Computed values

Calculations on SrPtGa2Si in I4mm (at 2.5 GPa) with HLE17 yield a DOS near EF (about ±0.2 eV) of 0.368 states/eV per atom.
With r2SCAN, we obtain for monoclinic Ni4Co2AuIn3 in Pm a DOS near EF (about ±0.2 eV) of 0.597 states/eV per atom, an electron spin polarization in an energy window around EF of -27.97 % and a max. atomic spin moment ms of 2.074 Bohr magnetons.
With HSE06, we obtain for CaIn2Pb in P4/mmm a DOS near EF (about ±0.2 eV) of 0.388 states/eV per atom, an average Fermi velocity of 8.226 10⁵ m/s, a G_Hill of 18.68 GPa, an aggregate Young's modulus Y (VRH) of 48.62 GPa, a C11 of 59.85 GPa and a C12 of 30.50 GPa.
Calculations on NbW2S5Te in Cm (-1.5% biaxial strain in the (010) plane) with M11-L yield a DOS near EF (about ±0.2 eV) of 0.339 states/eV per atom.
With r2SCAN, we obtain for monoclinic TlFeSe2 in C2/m (uniaxial strain ∥ [010]: -1%) (remark: not the ground state; doubtful) a DOS near EF (about ±0.2 eV) of 0.692 states/eV per atom, a strain energy per atom of 0.759 meV/atom and a uniaxial tensile stress (negative in compression) of -0.955 GPa.
Calculations on orthorhombic Ta5TiGa2C2 in Amm2 with AM05 yield a DOS near EF (about ±0.2 eV) of 0.447 states/eV per atom.
With HSE06, we obtain for cubic Nb3W5 in Im-3m a DOS near EF (about ±0.2 eV) of 0.426 states/eV per atom.
With r2SCAN, we obtain for hexagonal ordered Sn2NTe0.5Se0.5 in P-6m2 (remark: doubtful) a DOS near EF (about ±0.2 eV) of 0.374 states/eV per atom.
Calculations on Fe3GaTl2 in P4/mmm with PBEsol (remark: doubtful) yield a DOS near EF (about ±0.2 eV) of 0.995 states/eV per atom, an electron spin polarization in an energy window around EF of -67.75 %, an E_MCA (positive: easy axis, negative: easy plane) of -0.223 meV/atom and a MAE density (easy axis if positive) of -2.318 MJ/m³.
With PBEsol, we obtain for rhombohedral IrNi2AgO6 in R3 a DOS near EF (about ±0.2 eV) of 0.719 states/eV per atom, an electron spin polarization in an energy window around EF of -12.66 % and a max. atomic spin moment ms of 1.028 Bohr magnetons.
Calculations on cubic Lu2RuIr in Fm-3m (at the lattice parameters of Sc2RuIr) with r2SCAN yield a DOS near EF (about ±0.2 eV) of 0.351 states/eV per atom, an average Fermi velocity of 9.212 10⁵ m/s, a G_Hill of 99.18 GPa, an aggregate Young's modulus Y (VRH) of 261.2 GPa, a C11 of 366.4 GPa and a C12 of 172.8 GPa.
Calculations on tetragonal CrPt4RhP in P4/mmm with BEEF-vdW yield a DOS near EF (about ±0.2 eV) of 1.149 states/eV per atom, an electron spin polarization in an energy window around EF of 66.00 % and a max. atomic spin moment ms of 2.906 Bohr magnetons.